Simulation summary

When Mn2FeAl (P4/mmm) (same cell size and shape as Mn2FeGa) is calculated with HSE06 hybrid DFT (remark: doubtful: it relaxed to a cell whose proportions differ from the given one's by over 8%; without LO-TO splitting), the top zone-centre optical mode is 299 cm^-1.